[DFT-r2SCAN] Cu2CdF8 (space group I422): electron effective mass m_n* (density of states) = 8.6 m_e, N_c at 300 K = 6.4e+20 cm⁻³, gap to the next-higher conduction band = 0.00 eV, effective mass of a hole (m*_h) = 11 m_e, density-of-states mass m_d* for holes = 15 m_e, effective density of states in the valence band at 300 K = 1.5e+21 cm⁻³
[r2SCAN+rVV10] Cs2Ni3Te4 (space group Fmmm, No. 69): electron effective mass m_n* (density of states) = 1.7 m_e, N_c at 300 K = 5.5e+19 cm⁻³, gap to the next-higher conduction band = 0.41 eV, effective mass of a hole (m*_h) = 0.87 m_e, density-of-states mass m_d* for holes = 2.3 m_e, effective density of states in the valence band at 300 K = 9e+19 cm⁻³